Calculated properties

RPBE gives the (121) surface plane of Ca$_{3}$Au$_{4}$Ga$_{4}$ (Immm, orthorhombic) a hydrogen adsorption energy calculated with the RPBE functional of -0.09 eV, a RPBE E$_{ad}$(OH) of -1.35 eV and a ΔE(*H) − ΔE(*OH) (GGA-RPBE) of 1.26 eV. r2SCAN+rVV10 predicts that the (113) surface plane of ScPt$_{6}$Sb (P4/mmm, tetragonal) has a surface energy of 1.83 J/m2.